## body-centered tetragonal NbO₂ (I4₁/a, no. 88), Cuᵢ center
r2SCAN results
remark: the spin is unsure; a lower state may be missing
unpaired electrons (charge +3): 0.0
unpaired electrons (charge +2): 1
unpaired electrons (charge +1): 0.0

## Ge(001)-(2×1) with no spectator adsorbates around the reaction site, reaction BCl* → B* + Cl* (decomposition of an adsorbed fragment; the group's Cl moves to a surface Ge atom that is two bonds from its site) bridging the two atoms of one dimer (Ge and Ge), A = 2.56 nm² per surface cell
HSE06-D3(BJ)//r2SCAN+rVV10 results
remark: r2SCAN+rVV10 missed its lab check on barriers
activation barrier: 1.23 eV
reverse barrier: 1.11 eV

## (1̄11) facet of monoclinic HfO₂, bare before replacement of O by 2 Cl at 3.1 nm⁻², recoil ejection of HfCl from the surface, outward-normal kick to the whole HfCl group incl. shared ligands, 4 Hf-O, 1 Hf-Cl and 1 Cl-Hf bonds to the surface, Hf 2.33 Å below the highest atom, 1.31 nm² cell, 0 K
r2SCAN results
remark: not checked against measurements
frozen-atom removal energy (to take neutral HfCl far away with every atom frozen): 19.80 eV

## diffusion of N along the Mo(110)–TaN(0001) coincidence boundary, with Ta-terminated WC-type TaN, coincidence-site match of 15:14 surface cells, θ = 0.4°, TaN strain 1.4%, -0.7%
r2SCAN results
remark: this method missed its lab check; an idealized interface
activation energy including any defect formation (along [-111]): 2.52 eV
activation energy including any defect formation (along [1-12]): 2.52 eV
activation energy in the easiest direction minus the bulk's: 1.73 eV
activation energy in the easiest direction minus the bulk's, plus the segregation energy: -0.65 eV

## an extra Zr atom in amorphous Si3N4, Fermi level at mid-gap
PBEsol on r2SCAN geometries results
remark: not checked against measurements; a learned potential made the glass; no lower charge was tried; the guest binds to a flaw of the glass in some cells
most stable charge state: 0.00 e

## a-InGaZnO (In:Ga:Zn = 2:3:1), O atom (bonded to 2 Ga and 1 Zn; 2.60 Å from the defect) at interstitial H (charge -1; as H on metal; nearest metals Ga at 1.6 Å, Ga at 2.3 Å, Ga at 2.5 Å, Ga at 2.7 Å and Ga at 3.0 Å)
r2SCAN results
remark: such values missed their lab check; a learned potential made the glass; usually not the lowest form at this charge
quadrupole coupling C_Q of ¹⁷O: 4.65 MHz
field-gradient asymmetry η: 0.67

## intermetallic Ru₂Al₃ (I4/mmm, no. 139), freestanding 0.65-nm-thick (110)-oriented thin film, number of atomic layers N = 3
r2SCAN results
relaxed interlayer spacing (layers 1 and 2 from the top): 2.159 Å
relaxed interlayer spacing (layers 2 and 3 from the top): 2.159 Å

## the gas-phase dissociation CoCp(C4H6) → CoCp + 1,3-C4H6, ligand: butadiene
r2SCAN-D4//ωB97X-D3(BJ) results
remark: not checked against measurements
bond dissociation energy at 0 K: 3.14 eV

## diffusion of the pair of substitutional Ta and a vacancy on Si sites along the (114)[1-10] symmetric tilt grain boundary in C11b MoSi2
RPBE results
remark: not checked against measurements; may depend on the cell's width; may be too low, as the bulk's cell is small
migration barrier in the easiest direction minus the bulk's, plus the segregation energy: -2.14 eV

## As on the Ga site near the interface of Al₂O₃ on As-terminated GaAs(001), 5.2 Å into GaAs from interface 2, lower As-terminated (001) GaAs against Al₂O₃, site bonded to 4 As
HSE06 results
remark: one site in one model
net spin moment (charge state +1): 1 μB
length of the As atom's shortest bond, to As (charge state +1): 2.536 Å
intrinsic atomic orbital (IAO) charge of the As atom (charge state +1): 0.22 e
largest Hirshfeld spin of one atom, on As (charge state +1): 0.17 μB

## zirconium carbide ZrC (Fm3̄m, no. 225), Pd(Zr) center, rich limits from the elemental reference phases or the onset of spontaneous vacancy formation, neglecting secondary compound phases
PBEsol on r2SCAN geometries results
remark: not checked against measurements
solution energy (Zr-rich, Pd from bulk Pd): 4.48 eV
solution energy (C-rich, Pd from bulk Pd): 3.51 eV

## C (Fd3̄m, no. 227), Al(C)–B(C) center, charge +1, spin 1/2, about Cs symmetry, nucleus: C with 4 C at 1.53 to 1.55 Å, 2.37 Å from the atom with the most spin
HSE06 results
remark: probably depends on the cell's size
principal ¹³C hyperfine value (smallest in size): 5.74 MHz
principal ¹³C hyperfine value (middle in size): 6.07 MHz
principal ¹³C hyperfine value (largest in size): 20.2 MHz
core-polarization part of the isotropic ¹³C hyperfine coupling: -5.08 MHz

## the reaction Co(CH2CHCH2)(CO)* → Co(CH2CHCH2)* + CO* on Co/Si-terminated CoSi2(110)
r2SCAN+rVV10//rev-vdW-DF2 results
remark: this method puts whole depositions too far uphill
reaction energy (each species adsorbed separately): -0.98 eV

## intermetallic Nb₃Al (Pm3̄n, no. 223), freestanding 0.72-nm-thick (100)-oriented thin film, 5 atomic layers thick, with two Al/Nb-terminated surfaces
PBEsol on rescaled r2SCAN geometries results
remark: this method missed its lab check on elements' work functions
work function: 4.27 eV

## amorphous InGaO_x (In/Ga = 2/1), O atom (neighbours Ga at 1.87 Å (which has 3 O), In at 2.14 Å (5 O), In at 2.25 Å (5 O), In at 2.33 Å (6 O); 2.59 Å from the defect) at an O vacancy (charge +1; the missing O was bonded to 2 In and 1 Ga; nearest metals Ga at 1.8 Å, In at 2.1 Å, In at 2.3 Å, In at 3.2 Å and Ga at 3.3 Å)
r2SCAN results
remark: not checked against measurements; a learned potential made the glass; the structure isn't a minimum in HSE06; it may ionize in a larger cell; this form is never the stable one in HSE06
isotropic ¹⁷O hyperfine coupling: -65.8 MHz
principal ¹⁷O hyperfine value (smallest in size): -56.4 MHz
principal ¹⁷O hyperfine value (middle in size): -56.5 MHz
principal ¹⁷O hyperfine value (largest in size): -84.5 MHz

## alpha-Al2O3 (R-3c), Ca on Al's site next to Zr on Al's site, charge +1, spin 1/2, about C1 symmetry, nucleus: Al with 6 O at 1.79 to 2.19 Å, 2.19 Å from the atom with the most spin
r2SCAN on HSE06 geometries results
remark: the isotropic part lacks core polarization
isotropic ²⁷Al hyperfine coupling a: -17.7 MHz
axial ²⁷Al hyperfine coupling b (A∥ = a + 2b): 0.34 MHz

## Hf₂Si₂O₅N₂ in the amorphous state, reaction Si-O + H2 → Si-H + H-O of one molecule with one Si-O bond, minimum over the sampled bonds of this type
PBE0-D3(BJ) on r2SCAN+rVV10 geometries results
remark: barely checked against measurements; a learned potential made the glass; probably about 0.2 eV too low, to judge by coupled cluster on molecules; the search is unsure in glasses with a metal; the attacked bond doesn't fully break; a higher saddle may lie on the way
transition-state energy (relative to the free gas and the empty glass): 1.23 eV

## Si, W(Si) center, charge -1, spin 1/2, about D2d symmetry, nucleus: Si with 4 Si at 2.35 to 2.36 Å, 5.95 Å from the atom with the most spin, mean of 4 alike
r2SCAN on HSE06 geometries results
net spin on the atom (in its Voronoi cell): 0.004 electrons

## sphalerite (ZnS), Hᵢ center, charge +1, atom: Zn with 3 S at 2.25 Å, 2.1 Å from the defect
r2SCAN ΔSCF results
remark: such values missed their lab check, which had only other elements
core-level Zn 2p binding-energy shift (relative to the perfect crystal): 1.13 eV
initial-state part of the Zn 2p shift (relative to the perfect crystal): 1.22 eV
final-state (screening) part of the Zn 2p shift (relative to the perfect crystal): -0.09 eV

## amorphous InZnO_x (In/Zn = 2/1), O atom (bonded to 3 In; 2.93 Å from the defect) at two interstitial H from a split H2 (charge 0; as one H on metal and a hydroxyl; the metals nearest to either H are Zn at 1.6 Å, Zn at 1.7 Å, In at 2.6 Å, Zn at 2.6 Å and In at 2.6 Å)
HSE06 on r2SCAN geometries results
remark: such values missed their lab check; a learned potential made the glass
quadrupole coupling C_Q of ¹⁷O: -3.25 MHz

## antipolar Pbca phase of ZrO₂ with 3.12% of anion sites occupied by N and 1.56% of O sites left vacant for charge compensation, epitaxially constrained to the polar phase's +2% biaxially strained (111) plane, in its own most stable orientation, Zr₃₂O₆₁N₂ cell
HSE06 on r2SCAN+rVV10 geometries results
remark: not checked against measurements
calculated band gap (counting any defect levels): 4.66 eV

## amorphous Si₃N₄ surface carrying 4.3 × 10¹⁴ NH₂/cm² and 4.3 × 10¹⁴ NH/cm², band of the symmetric N-H stretch of hydrogen-bonded NH2 bonded to Si (one mode per cell) at the reacting site after the step N-H* + SiMe3(NMe2) → N-SiMe3* + HNMe2, in-plane cell area of 1.2 nm²
rev-vdW-DF2 results
remark: such values missed their lab check in r2SCAN+rVV10; one small patch, and a learned potential made the glass; the product may have lower forms
harmonic wavenumber: 3330 cm-1

## wurtzite AlN co-doped with Ga (16.7% of cation sites) and Y (16.7% of cation sites), zero external stress, single Al₃₂Ga₈Y₈N₄₈ SQS cell, lowest-lying free (unconstrained) switching path found, 48-f.u. cell
r2SCAN+rVV10 results
remark: not checked against measurements
switching barrier: 71.0 meV per formula unit

## gaseous InH3(NH3), name: amminetrihydridoindium
binary-encounter-Bethe (BEB) theory on G0W0 levels//ωB97X-D3(BJ) results
remark: not checked against measurements
electron energy at the peak of the ionization cross section: 72 eV

## polar Pca2₁ HfO₂ with cation-site Gd and anion-site F fractions of 12.5% and 6.25% respectively, zero stress, single Hf₂₈Gd₄O₆₀F₄ SQS, homogeneous polarization switching via the tetragonal phase
r2SCAN+rVV10 results
mean travel of the anions relative to the cations: 0.557 Å
effective charge of an anion over its travel: -1.83 e

## interstitial H near the SiO₂/GaN interfaces on both polar faces, depth 4.8 Å in GaN from interface 2 (N-polar (0001̄) GaN/SiO₂), q = +1: bonded to 1 N, q = -1: bonded to 3 Ga
r2SCAN results
remark: one site in one model; the same calculation in HSE06 missed its lab check
transition level above valence band of GaN (+1/-1): 2.22 eV

## protonolysis reaction Si(OCH₃)₄(g) + PH₃(g) → CH₃OSi(OCH₃)(PH₂)OCH₃(g) + CH₃OH(g)
ωB97M-V//ωB97X-D3(BJ) results
Eckart tunneling factor at the highest transition state (100 °C): 1.1
Eckart tunneling factor at the highest transition state (200 °C): 1.1
Eckart tunneling factor at the highest transition state (300 °C): 1
Eckart tunneling factor at the highest transition state (400 °C): 1

## step H₂O₂* + Cl* → OOH* + HCl* on Ir(111) with a preadsorbed Cl coverage of 7.8 nm⁻², in-plane cell area 1.03 nm²
harmonic transition-state theory on rev-vdW-DF2 results
remark: this method missed its lab check on clean surfaces' barriers; the layer rearranges into a higher form than its reference, and a lower one may exist; the barrier may be too high, as the path starts above the reactants' lowest state; the saddle has no imaginary mode on a rigid slab; the search may have missed a lower arrangement of the layer; the saddle is mainly another motion than the bond's breaking; may be too fast, as any rise to the separated fragments isn't counted; a reactant or product has no intact minimum
log10 of the forward rate constant in s⁻¹ (200 °C, per site at unit coverages): 0.9
log10 of the forward rate constant in s⁻¹ (300 °C, per site at unit coverages): 2.9
log10 of the forward rate constant in s⁻¹ (400 °C, per site at unit coverages): 4.3

## tetragonal SnO, Y(Sn)–Y(Sn) center, defect charge of +2
r2SCAN results
remark: such values missed their lab check
initial-state O 1s binding-energy shift from the perfect crystal (one atom 0.9 Å from the defect's centre): -0.45 eV
initial-state O 1s binding-energy shift from the perfect crystal (one atom 2.1 Å from the defect's centre): 0.33 eV
initial-state O 1s binding-energy shift from the perfect crystal (one atom 3.0 Å from the defect's centre): 0.49 eV
initial-state O 1s binding-energy shift from the perfect crystal (one atom 3.1 Å from the defect's centre): 0.28 eV
initial-state O 1s binding-energy shift from the perfect crystal (one atom 3.3 Å from the defect's centre): 0.14 eV
initial-state O 1s binding-energy shift from the perfect crystal (one atom 3.5 Å from the defect's centre): 0.34 eV

## Ta2C (P-3m1), Y migration by the vacancy mechanism, on Ta's site, paired with a vacancy of Ta, rich limits set by the pure elements or spontaneous vacancies, ignoring other compounds
RPBE on r2SCAN geometries results
remark: the same calculation in r2SCAN missed its lab check; diffusion in real samples may be far faster
activation energy of diffusion with equilibrium vacancies (Ta-rich): 8.13 eV
activation energy of diffusion with equilibrium vacancies (C-rich): 7.14 eV

## gaseous Ti(OiPr)2, name: diisopropoxotitanium
G0W0@ωB97X-D3(BJ)//ωB97X-D3(BJ) results
remark: not checked against measurements
binding energy of occupied level 13 (counted from the highest, with levels of like energy grouped): 15.9 eV
binding energy of occupied level 14 (counted from the highest, with levels of like energy grouped): 16.2 eV
binding energy of occupied level 15 (counted from the highest, with levels of like energy grouped): 18.9 eV
binding energy of occupied level 16 (counted from the highest, with levels of like energy grouped): 19.2 eV
binding energy of occupied level 17 (counted from the highest, with levels of like energy grouped): 22.3 eV
binding energy of occupied level 18 (counted from the highest, with levels of like energy grouped): 24.1 eV

## amorphous InGaO_x (In/Ga = 1/5), O atom (neighbours Ga at 1.82 Å (which has 4 O), Ga at 1.96 Å (5 O), In at 2.04 Å (5 O)), quenched structure 3, no defects
HSE06 ΔSCF on r2SCAN geometries results
remark: not checked against measurements; a learned potential made the glass
core-level O 1s binding-energy shift (relative to its element's mean in the defect-free film): -0.43 eV